DFT results

With ωB97M-V/SMD//B3LYP-D4, we obtain for the aqueous cleavage of the Si-O bond of Si(OSiH3)2(OH)-OSiH3 (a cluster model of SiO2) by water (helped by F⁻) (3 further explicit waters, etchant at 1 mol/L, associative path) (remark: this method missed its lab check) a G_rel of the 4th TS (Si–O bond-breaking step, 25 °C, separated reactants as reference) of 65.4 kJ mol⁻¹ and a Gibbs free energy of the product complex relative to the separated reactants at 25 °C of 20.9 kJ mol⁻¹. Calculations on the Si–N bond-breaking reaction of Si(NH2)3-N(SiH3)2 (a cluster representing silicon nitride) with HF and HCl in water (3 extra explicit H2O, [preassociated etchant] = 1 M, associative mechanism) with LC-ωPBE-D3(BJ)/SMD//B3LYP-D4 (remark: this method missed its lab check) yield a Gibbs free energy of TS4 (Si–F bond formation) relative to the separated reactants at 25 °C of -65.4 kJ mol⁻¹, a relative Gibbs energy of intermediate 4 (adduct, 25 °C, separated reactants taken as zero) of -160.6 kJ mol⁻¹, a free energy of TS5 (2 H transfers) relative to isolated reactants at 25 °C of -85.4 kJ mol⁻¹, a relative free energy ΔG of the adduct IM5 at 25 °C (separated reactants taken as zero) of -96.1 kJ mol⁻¹, a Gibbs free energy of TS6 (Si-N bond cleavage) relative to the separated reactants at 25 °C of -81.5 kJ mol⁻¹ and a Gibbs free energy of the product complex relative to the separated reactants at 25 °C of -186.5 kJ mol⁻¹. Calculations on H3O⁺-assisted hydrolysis of Si(OH)F2–OSiH3 (a cluster mimicking SiO2) at the Si–O bond in water (associative pathway, 3 additional explicit waters, etchant concentration 1 mol/L) with LC-ωPBE-D3(BJ)/SMD//B3LYP-D4 (remark: this method missed its lab check; probably too high, as the hydronium must stay beside the bond) yield a ΔG‡ of TS4 measured from the separated reactants at 25 °C (Si–O scission and H transfer) of 73.9 kJ mol⁻¹ and a Gibbs free energy of the product complex relative to the separated reactants at 25 °C of 55.0 kJ mol⁻¹. Calculations on the aqueous cleavage of the Si-N bond of Si(NH2)2F-NHSiH3 (a cluster model of silicon nitride) by acid hydrolysis with H3O⁺ (6 further explicit waters, etchant at 1 mol/L, associative path) with ωB97M-V/C-PCM//B3LYP-D4 (remark: this method missed its lab check) yield a Gibbs free energy of TS4 (Si–O bond formation) relative to the separated reactants at 25 °C of -31.9 kJ mol⁻¹, a relative Gibbs energy of intermediate 4 (adduct, 25 °C, separated reactants taken as zero) of -58.0 kJ mol⁻¹, a relative free energy ΔG of the adduct IM5 at 25 °C (separated reactants taken as zero) of -24.5 kJ mol⁻¹, a Gibbs energy of the sixth transition state relative to the separated reactants (2 H transfers, 25 °C) of -18.4 kJ/mol, a ΔG(isolated reactants → adduct IM6) at 25 °C of -93.3 kJ mol⁻¹ and a Gibbs energy of the seventh transition state relative to the separated reactants (Si-N breaks, 25 °C) of -74.4 kJ/mol.